Simulation summary

formula	space group	case	functional	remark	result
cesium calcium selenide (Cs₂CaSe₂)	Ibam, no. 72	-	DFT (LDA)	-	theoretical bandgap energy 1.89 eV
NiAuIn₄ intermetallic	P4/mmm, no. 123	(101) facet, thickness t = 3.7 Å	DFT-HSE06	-	theoretical bandgap energy 0.00 eV
gamma-Ag2WO4	Fd-3m	-	SCAN+rVV10	-	electron effective mass 0.59 m_0
V₇Co intermetallic	I4/mmm, no. 139	(100) facet, thickness t = 10.3 Å	DFT (LDA)	-	theoretical bandgap energy 0.00 eV
Cs₂VOF₅ (100) surface	I4mm, no. 107	thickness t = 9.3 Å	DFT-PBEsol	-	surface energy per unit area 0.13 J m⁻²
lutetium bismuth oxide (LuBiO₂)	R-3m, no. 166	-	vdW-DF-cx	-	average DOS within approximately ±0.2 eV of the Fermi level 0.124 states/eV per atom; isotropic shear modulus μ (Hill approximation) 39.70 GPa; Hill Young's modulus EH 106.8 GPa; second-order elastic constant C11 190.6 GPa; second-order elastic constant C12 75.66 GPa; second-order elastic constant C13 61.04 GPa
MgZnHg2STe3	Amm2	-	PBEsol+D3	-	average volume per atom 29.4 Å3/atom
Cr₂Ga intermetallic	I4/mmm, no. 139	-	vdW-DF-cx	-	theoretical bandgap energy 0.00 eV
AlVO4	Cmcm	-	DFT-PBEsol	-	reciprocal of the direction-averaged inverse hole effective mass 1.871 m_0; isotropic shear modulus μ (Hill approximation) 70.16 GPa; Hill Young's modulus EH 174.6 GPa; highest zone-center phonon frequency of the computed cell 978.6 1/cm; Poisson's ratio (Hill) 0.244; longitudinal wave speed cL in a polycrystal 7.551 km s⁻¹
thorium disulfide (111) surface	Fm-3m, no. 225	thickness t = 11.4 Å	HSE12s	-	E_vac − E_CBM 3.44 eV
CoI2O6	P21	(001) surface, 9.3 Å film	LDA+U	-	VBM depth below vacuum 5.66 eV
ordered Ga₀.₅Al₀.₅P₀.₈₇₅As₀.₁₂₅	R3m, no. 160	neutral vacancy on the Ga sublattice (site 3 of 4), calculated in a cell of 48 atoms	DFT (LDA)	-	maximum local spin moment 0.499 Bohr magnetons
NbMo4	I4/m	-	DFT-r2SCAN	-	a-axis lattice constant 7.111 Å; length of lattice vector c 3.173 Å
VMn₂Ga intermetallic	Fm-3m, no. 225	(110) facet, thickness t = 4.1 Å	LDA+SOC	doubtful	work function Φ 4.68 eV
lanthanum tin selenide (La₂SnSe₅)	-	(100) thin film, slab thickness of about 12 Å, surface indexed in the ordered cell	TM	-	theoretical bandgap energy 0.00 eV
U2Cu2As3O	P4/nmm	Si substituting for As (site 3 of 3), 8.33% Si	SOGGA	-	average DOS within approximately ±0.4 eV of the Fermi level 1.337 states/eV per atom; spin polarisation in the vicinity of the Fermi level 79.37 %; cell spin magnetic moment 15.5 Bohr magnetons; maximum local spin moment 2.093 Bohr magnetons
α-TiCr₂	-	Si-on-Cr substitution, on 1 of 16 sublattice sites	DFT-r2SCAN	-	substitutional energy -1.55 eV
HP2-silicon disulfide	-	W-on-Si substitution (site 1 of 3), on 1 of 12 sublattice sites	PET-OMat-S (machine-learned potential)	-	substitutional energy 2.11 eV
Nb2Co3Zn2	R-3m	(0001) surface, 12.6 Å film	DFT-PBEsol	-	magnetic moment 0.08 μB per atom
ScCuGa₂ intermetallic	Cmcm, no. 63	-	DFT-r2SCAN	-	average volume per atom 15.9 Å3/atom
barium strontium silicide (BaSrSi)	Pnma, no. 62	Ca-on-Ba substitution, on 1 of 8 sublattice sites	DFT-r2SCAN	-	a-axis lattice constant 8.478 Å; b-axis length 5.229 Å; length of lattice vector c 9.614 Å; average distance from the dopant site to its nearest neighbor 3.132 Å; relative change in volume per atom -1.780 %
CePd₂In₈ intermetallic	C2/m, no. 12	-	PET-OMat-S (machine-learned potential)	-	Debye temperature derived from elastic moduli 192.2 K
calcium palladium antimonide (CaPd₂Sb)	Pnma, no. 62	(100) facet, thickness t = 11.3 Å	DFT-r2SCAN	-	surface energy per unit area 1.11 J m⁻²
Hf₃Pd₂NiGaAl₂	-	(010) thin film, ~12 Å slab cut parallel to {10-10} of the hexagonal parent structure, with Cu occupying the outermost Pd sites	DFT-PBEsol	-	average DOS within approximately ±0.2 eV of the Fermi level 0.645 states/eV per atom